{"formula": "Y2Co2Si", "sg": "C2/c, monoclinic", "xc": "DFT-r2SCAN", "states at the Fermi level [per eV per atom]": 0.47}